Q: What does TASK give for a Si vacancy near the interface of SiO2 on Si(001) (model 3) (0.6 Å into the Si from interface 2, at a site bonded to 2 O + 2 Si) (remark: one site in one model; shallow levels aren't counted; includes a wider rearrangement of the stack)?
A: The single stable charge state over the full range of EF in the Si gap is 0.00 e.